Calculated properties

Compound; Symmetry; System; Theory; Remark; Result
ordered In0.6Ga0.4As0.6Sb0.4(010); Imm2, no. 44; 4.3 Å thick film; HSE06; -; calculated direct gap E_g,dir 1.038 eV
K5F4Cl; R-3m; neutral Cl vacancy, 40-atom cell; HSE06; -; "calculated largest energy gap near the Fermi level 4.709 eV; calculated ε(lowest unoccupied) − ε(highest occupied) 0.520 eV; net spin magnetization integrated over the cell 1 μ_B; maximum local spin moment 0.013 μ_B"
Cs2LiIrBr6; P-3m1, no. 164; Te_{Br}, 1 out of 18; SCAN+rVV10; doubtful: it includes the strain energy of another functional's geometry; energy of substitution 2.31 eV
MnPdP(100); P4/nmm, no. 129; 9.1 Å thick film; LDA; -; "density of states within about 0.2 eV of the Fermi energy 0.727 states/eV per atom; spin polarisation near the Fermi level -5.45 %; maximum local spin moment 3.160 μ_B"
Y4Ag3Zn; P4/mmm; (110) surface, 5.0 Å film; PBEsol; -; work function φ 3.33 eV
K3MgZn2As3O12; C2, no. 5; -; HSE06; -; V/N 17.6 A^3/atom
CaScCuS2Te; Cmcm, no. 63; Te_{S} (q = 0), relative to the pure elements, supercell of 36 atoms; r2SCAN+SOC; doubtful: it includes the strain energy of another functional's geometry; formation enthalpy 1.27 eV
TiGeTe4; Cmc21; sheet, 2 layers; HISS+SOC; -; calculated direct gap E_g,dir 0.939 eV